Calculated properties

fcc Au(111)/monoclinic BiO2(100) by r²SCAN+rVV10 with HSE06 band edges (remark: this method failed a lab check: a barrier's change between two metals on one substrate) => E_c − E_F at the interface 0.334 eV, E_F − E_v at the interface 1.97 eV
hexagonal WN(10-10)/rock-salt MgO(100) by r²SCAN+rVV10 with HSE06 band edges (remark: this method failed a lab check: a barrier's change between two metals on one substrate) => E_c − E_F at the interface 3.11 eV, E_F − E_v at the interface 3.58 eV
MoN contact on InGaAs2(001) by r²SCAN with HSE06 band edges (remark: this method failed a lab check: a barrier's change between two contacts on one III–V crystal; this method failed a lab check: a barrier's change between two nitrides or other such compounds on Si or Ge) => E_c − E_F at the interface 0.0167 eV, E_F − E_v at the interface 0.502 eV
L21 Co2FeAl(100)/chalcopyrite CuAlTe2(001) by r²SCAN+rVV10 with HSE06 band edges (remark: this method failed a lab check: a barrier's change between two metals on one substrate) => E_c − E_F at the interface 1.68 eV, E_F − E_v at the interface 0.433 eV
L12 CuAu3(100)/cubic SrO(100) by r²SCAN+rVV10 with HSE06 band edges (remark: this method failed a lab check: a barrier's change between two metals on one substrate) => E_c − E_F at the interface 2.49 eV, E_F − E_v at the interface 2.29 eV
Pt2Ge contact on GaP(001) by r²SCAN with HSE06 band edges (remark: this method failed a lab check: a barrier's change between two contacts on one III–V crystal; this method failed a lab check: a barrier's change between two nitrides or other such compounds on Si or Ge) => E_c − E_F at the interface 1.44 eV, E_F − E_v at the interface 0.797 eV
Tl contact on SiGe(001) by r²SCAN with HSE06 band edges (remark: this method failed a lab check: a barrier's change between two nitrides or other such compounds on Si or Ge) => E_c − E_F at the interface 0.850 eV, E_F − E_v at the interface 0.184 eV
P63/mmc Tm(10-10) on F-43m ZnS(100) by r²SCAN+rVV10 with HSE06 band edges (remark: this method failed a lab check: a barrier's change between two metals on one substrate; 4f levels left out) => E_c − E_F at the interface 1.38 eV, E_F − E_v at the interface 2.02 eV
cubic Fe(110)/cubic BaF2(110) by r²SCAN+rVV10 with HSE06 band edges (remark: this method failed a lab check: a barrier's change between two metals on one substrate) => E_c − E_F at the interface 2.50 eV, E_F − E_v at the interface 6.33 eV
cubic RuAl(100)/tetragonal SnO2(100), lattice match 2 by r²SCAN+rVV10 with HSE06 band edges (remark: this method failed a lab check: a barrier's change between two metals on one substrate) => E_c − E_F at the interface -0.170 eV, E_F − E_v at the interface 3.02 eV
rhombohedral HgIn(11-20)/cubic BAs(110) by r²SCAN+rVV10 with HSE06 band edges (remark: this method failed a lab check: a barrier's change between two metals on one substrate) => E_c − E_F at the interface 1.56 eV, E_F − E_v at the interface 0.193 eV
Ni(111)/X2 oxyorthosilicate-type Y2SiO5(−111) by r²SCAN+rVV10 with HSE06 band edges => E_c − E_F at the interface 3.28 eV
Cu(100)–monolayer WSi2N4 interface by r²SCAN+rVV10 with HSE06 band edges (remark: this method failed a lab check: a barrier's change between two contacts, against spectra) => E_c − E_F at the interface 0.691 eV, E_F − E_v at the interface 2.00 eV
CoSi contact on Si(001) by r²SCAN with HSE06 band edges => E_c − E_F at the interface 0.677 eV, E_F − E_v at the interface 0.442 eV [experimental value: CoSi on Si: Schottky barrier for electrons 0.68 eV (n-type Si), Schottky barrier for holes 0.38 eV (p-type)]
TaN(100)–monolayer MoSSe (S side down) interface by r²SCAN+rVV10 with HSE06 band edges (remark: this method failed a lab check: a barrier's change between two contacts, against spectra) => E_c − E_F at the interface 0.401 eV, E_F − E_v at the interface 1.55 eV
bcc Cs(111)/rhombohedral B(10-11) by r²SCAN+rVV10 with HSE06 band edges (remark: this method failed a lab check: a barrier's change between two metals on one substrate) => E_c − E_F at the interface 1.72 eV, E_F − E_v at the interface 0.334 eV
cubic LaPb3(110)/half-Heusler VFeSb(110) by r²SCAN+rVV10 with HSE06 band edges (remark: this method failed a lab check: a barrier's change between two metals on one substrate) => E_c − E_F at the interface 0.726 eV, E_F − E_v at the interface 0.719 eV
cubic TmAu(100)/trirutile MgSb2O6(001), lattice match 2 by r²SCAN+rVV10 with HSE06 band edges (remark: this method failed a lab check: a barrier's change between two metals on one substrate; 4f levels left out) => E_c − E_F at the interface 0.0385 eV, E_F − E_v at the interface 3.23 eV
Cd(0001)/lithium niobate-type LiTaO3(10−10) by r²SCAN+rVV10 with HSE06 band edges => E_c − E_F at the interface 0.791 eV
tetragonal CoPt(001)/trigonal ZrS2(0001) by r²SCAN+rVV10 with HSE06 band edges (remark: this method failed a lab check: a barrier's change between two metals on one substrate) => E_c − E_F at the interface 0.204 eV, E_F − E_v at the interface 1.47 eV
tetragonal ZrAl3(001)/cubic SrTiO3(100) by r²SCAN+rVV10 with HSE06 band edges (remark: this method failed a lab check: a barrier's change between two metals on one substrate) => E_c − E_F at the interface 0.207 eV, E_F − E_v at the interface 3.13 eV
cubic LuRh2(110)/cubic SrO(100), lattice match 2 by r²SCAN+rVV10 with HSE06 band edges (remark: this method failed a lab check: a barrier's change between two metals on one substrate) => E_c − E_F at the interface 1.35 eV, E_F − E_v at the interface 3.42 eV
hexagonal AuSn(10-10)/cubic NaCl(100) by r²SCAN+rVV10 with HSE06 band edges (remark: this method failed a lab check: a barrier's change between two metals on one substrate) => E_c − E_F at the interface 2.96 eV, E_F − E_v at the interface 3.73 eV
cubic CoSi(110)/tetragonal ZrO2(100) by r²SCAN+rVV10 with HSE06 band edges (remark: this method failed a lab check: a barrier's change between two metals on one substrate) => E_c − E_F at the interface 1.25 eV, E_F − E_v at the interface 4.44 eV
P-6m2 NbN(10-10) on F-43m ZnSe(110) by r²SCAN+rVV10 with HSE06 band edges (remark: this method failed a lab check: a barrier's change between two metals on one substrate) => E_c − E_F at the interface 1.92 eV, E_F − E_v at the interface 0.426 eV
orthorhombic V2C(110)/SnSe(111) (Cmcm) by r²SCAN+rVV10 with HSE06 band edges (remark: this method failed a lab check: a barrier's change between two metals on one substrate) => E_c − E_F at the interface 0.0209 eV, E_F − E_v at the interface 0.469 eV
Ni2Ge contact on CdS(0001) by r²SCAN with HSE06 band edges (remark: this method failed a lab check: a barrier's change between two contacts on one III–V crystal; this method failed a lab check: a barrier's change between two nitrides or other such compounds on Si or Ge) => E_c − E_F at the interface 0.272 eV, E_F − E_v at the interface 1.89 eV
bcc Mo(110)/cubic CaO(100), lattice match 2 by r²SCAN+rVV10 with HSE06 band edges (remark: this method failed a lab check: a barrier's change between two metals on one substrate) => E_c − E_F at the interface 1.95 eV, E_F − E_v at the interface 3.36 eV
hexagonal NbN(10-12)/rock-salt MgO(100), lattice match 2 by r²SCAN+rVV10 with HSE06 band edges (remark: this method failed a lab check: a barrier's change between two metals on one substrate) => E_c − E_F at the interface 2.43 eV, E_F − E_v at the interface 4.27 eV
orthorhombic FeAl3Si2(001)/tetragonal Ba2SnO4(001) by r²SCAN+rVV10 with HSE06 band edges (remark: this method failed a lab check: a barrier's change between two metals on one substrate) => E_c − E_F at the interface 0.163 eV, E_F − E_v at the interface 4.26 eV
Tl(0001)–monolayer Sb2Te3 interface by r²SCAN+rVV10 with HSE06 band edges (remark: this method failed a lab check: a barrier's change between two contacts, against spectra) => E_c − E_F at the interface -0.329 eV, E_F − E_v at the interface 1.06 eV
Pb(111)–monolayer MoTe2 interface by r²SCAN+rVV10 with HSE06 band edges (remark: this method failed a lab check: a barrier's change between two contacts, against spectra) => E_c − E_F at the interface 0.499 eV, E_F − E_v at the interface 0.877 eV